DFT-PBEsol run on ordered Sn0.6Ge0.4 [F222] finished: electronic DOS in a window of about ±0.4 eV centered on the Fermi energy = 0.098 states/eV per atom
r2SCAN+D3(BJ)-ATM run on intermetallic ScHf2Rh4Zn [R-3m], Al-on-Zn substitution (AlZn), 1/4 substitution finished: substitution energy = -0.64 eV